Simulation summary

Task: estimate the DFT (PBEsol) result for a (001) surface slab of CaMgS2 (about 8 Å thick, orientation given in the ordered crystal's axes, with manganese in place of the outermost magnesium).
Answer: computed band gap Eg 1.0 eV

Task: estimate the rVV10 result for a 2D form of Sn2ZnO3 [Pmn21] (1 layer thick) (remark: doubtful).
Answer: hole effective mass (harmonic mean over directions) 2.069 m₀

Task: estimate the HSE06 hybrid DFT result for the In_Zn defect (site 5 of 7) in CdZn7Te8 [P3m1] (1 of 21 replaced) (remark: doubtful).
Answer: total spin moment ms of the cell 1 Bohr magnetons

Task: estimate the PET-OMat-S (machine-learned potential) result for Rb5AgAs2 [R-3m] (remark: without LO-TO splitting).
Answer: highest phonon wavenumber at q = 0 (without LO–TO splitting) 184 cm^-1

Q: What does r2SCAN meta-GGA give for IrAl3 [P42/mnm]?
A: The unit-cell parameter a is 6.562 Å and the lattice parameter c is 6.365 Å.

Q: What does HISS give for the (10-10) CaPd2NiGa4 surface [R-3m] (3.6 Å thick layer)?
A: The near-Fermi-level density of states (DOS, window half-width ≈ 0.2 eV) is 0.478 states/eV per atom.

Task: estimate the DFT (PBEsol) result for the (110) surface of Fe3Pd5 [P4/mmm] (7.6 Å film).
Answer: magnetic moment per atom 1.4 μB/atom

Task: estimate the TM result for the Cd_Ag defect in Mg4Pt2Ag [R-3m] (1 of 4 replaced) (remark: doubtful: it includes the strain energy of another functional's geometry).
Answer: ΔE_sub 0.0 eV